{"compound": "NbGaMg2O6", "space_group": "R3, no. 146", "system": "temperature: 300", "method": "r²SCAN", "lattice thermal conductivity along the c axis at room temperature (BTE, r2SCAN) [W m⁻¹ K⁻¹]": 4.39}
{"compound": "spinel MgIn2O4", "space_group": "Fd-3m", "system": "temperature: 300", "method": "r²SCAN", "lattice thermal conductivity along the c axis at room temperature (BTE, r2SCAN) [W m⁻¹ K⁻¹]": 24.69}